Formula, System, Functional, Remark, Initial-state ΔBE(O 1s) vs. the O mean in the defect-free film [eV], "O 1s binding energy shift without final-state effects, relative to the same atom in the absence of the defect [eV]"
amorphous InGaZnO4 cooled from the melt at 270 K/ps, "O atom (bonded to 2 Ga and 1 Zn; 2.74 Å from the defect) at an O vacancy holding one H (charge -1; as H on metal; the missing O was bonded to 1 In, 1 Ga and 1 Zn; nearest metals Zn at 1.5 Å, Ga at 2.0 Å, In at 2.8 Å, In at 3.2 Å and Ga at 3.3 Å)", r2SCAN, "not checked against measurements; a learned potential made the glass; it may ionize in a larger cell; metals trap two of the electrons, and in HSE06 such forms are almost never as stable as charge +1; without the cell's charged background, about 0.2 eV higher per unit of positive charge; with the core hole its sign may differ", 0.36, 0.26